crystal & system & functional & E_vac − EF [eV] \\
\hline
(100)-oriented oP10-chromium tetraboride surface & top layer Cr, then B & r²SCAN & 3.67 \\